Simulation summary

| Formula | Symmetry | System | Method | Specific surface energy [J/m²] |
|---|---|---|---|---|
| CoCuSn | P63/mmc | (11-20) surface, 6.4 Å film | DFT (PBEsol) | 1.14 |
| ordered In0.4Ga0.6As(100) surface | C2 | d_slab = 18.5 Å | DFT (PBEsol) | 0.83 |